Calculations on a Ti$_\text{Al}$ center (next to 4 P) in ordered AlP$_{0.5}$As$_{0.5}$ [P$\bar{4}$m2, No. 115] (1 in 16) with PW91 (remark: doubtful: it includes the strain energy of another functional's geometry) yield a ΔE$_{sub}$ of 0.9 eV.